DFT results

Within r2SCAN with hybrid band edges, Si$_{0.8}$Zr$_{0.2}$O$_{2}$/GaN (remark: a learned potential made the glass; this method failed a lab check: barrier for electrons) is found to have an electron tunneling barrier of 3.50 eV.